Simulation summary

| Compound | Symmetry | System | Theory | Remark | Result |
|---|---|---|---|---|---|
| dehydrated a-SiO2 (strained, exposed Si sites, 1.4 free OH nm⁻²) | - | C atom (bonded to 3 H and C; one of 3 alike) of intact adsorbed (2,4-dimethylpentadienyl)(ethylcyclopentadienyl)ruthenium, surface coverage 0.69 nm⁻² | HSE06 ΔSCF on r2SCAN+rVV10 geometries | not checked against measurements; one small patch, and a learned potential made the glass; the surface is metastable, as it has a lower form | core-level C 1s binding-energy shift (relative to C bonded to 3 H and C in gaseous Ru(EtCp)(dmpd), 1.51 Å from its heavy neighbour) 1.07 eV |
| aqueous cleavage of the Ge-Ge bond of GeH2(GeH3)-GeH3 (a cluster model of germanium) by HF with H3O⁺ | - | 3 more waters included explicitly, 1 mol dm⁻³ etchant with its components already associated, proceeds directly with no adduct | ωB97M-V/C-PCM//B3LYP-D4 | this method missed its lab check; the change with temperature is unreliable; ωB97M-V's barriers for Ge and SiGe are far above those from measured etch rates | decadic logarithm of the Eyring–Polanyi rate per bond in s⁻¹ at 80 °C with the pre-formed etchant complex at 1 mol dm⁻³ -18.9 |
| PtCd | P4/mmm | structure optimized with r2SCAN | r2SCAN + Boltzmann transport with a constant mean free path | not checked against measurements | orbital contribution to the transverse MR ratio (3-axis avg., B·λ = 100 T·nm) 0.46 %; orbital contribution to the transverse MR ratio (3-axis avg., B·λ = 1000 T·nm) 17 %; orbital Δρ∥/ρ0 averaged over three axes at Bℓ = 100 T·nm 0.096 %; orbital Δρ∥/ρ0 averaged over three axes at Bℓ = 1000 T·nm 2.0 % |
| the gas-phase dissociative ionization e⁻ + Al(OMe)3 → Al(OMe)2⁺ + OCH3 + 2 e⁻ | - | - | ωB97M-V//ωB97X-D3(BJ) | not checked against measurements | minimum energy thermochemically required for the reaction at 0 K 11.64 eV |
| gas-phase ion-pair formation e⁻ + cyclohexanone → C6H9O⁺ (SMILES O=C1[CH]CCCC1) (rearranged) + H⁻ + e⁻ | - | - | r2SCAN-D4//ωB97X-D3(BJ) | not checked against measurements | minimum energy thermochemically required for the reaction at 0 K 10.32 eV |
| Cl-atom loss on electron ionization of gaseous AlCl(NCO) (products: Al(NCO)⁺ + Cl + 2 e⁻) | - | - | B2GP-PLYP-D3(BJ)//ωB97X-D3(BJ) | not checked against measurements | minimum energy thermochemically required for the reaction at 0 K 12.07 eV |
| MoSi2 (molybdenum disilicide) | I4/mmm | tungsten at the molybdenum position, element-rich limits at μi = μi(pure element) or where a vacancy formation energy reaches zero, other compounds neglected | optB86b-vdW on r2SCAN geometries | not checked against measurements; may not be converged with the cell's size | defect formation energy of dissolved W, Mo-rich chemical potentials, bulk W reference 0.44 eV; defect formation energy of dissolved W, Si-rich chemical potentials, bulk W reference -0.93 eV |
| Ru(0001) (clean surface) | - | reaction [C6H17NSi2]H* + Hf(NMe2)4 → [C6H17NSi2]Hf(NMe2)3* + HNMe2 (Hf(NMe2)4 = tetrakis(dimethylamido)hafnium) at a full inhibitor layer of hexamethyldisilazane (bound by SiMe3(NHSiMe3) → Si2C6H18N* + ½ H2; 1.9 per nm²), 1.57 nm² supercell, gas pressure 10 Pa | transition-state theory on r2SCAN+rVV10 | not checked against measurements; other bonds change too; with estimated vibrations | 250 °C desorption rate constant of the gaseous product, as log10(k/s⁻¹) 9.5; log10 of the reaction probability per impingement at T = 250 °C -6.3 |